LiCu2SbS4 in I-42m
functional: SevenNet-l3i5 (machine-learned potential)
volume per atom: 20.5 Å^3/atom

Ti3Fe in Immm
functional: LDA
volume per atom: 13.9 Å^3/atom

ZnHg3S4 in Amm2
functional: PBEsol
volume per atom: 24.9 Å^3/atom

Sr2ScLaIr in P4/mmm
functional: AM05
volume per atom: 36.9 Å^3/atom